First-principles data

With r2SCAN, we obtain for SrAl4O7 (strontium dialuminate) in C2/c, monoclinic ((001) in-plane biaxial strain of +1%) a d_max from Sr to its first coordination shell of 2.788 Å and a lattice strain Δd/d_0 of the (001) planes of -0.642 %.

With r2SCAN, we obtain for SrCaAl2Si2O8F2 in C2, monoclinic ((010) in-plane biaxial strain of -2.25%) a d_max from Sr to its first coordination shell of 2.603 Å and a lattice strain Δd/d_0 of the (010) planes of 1.122 %.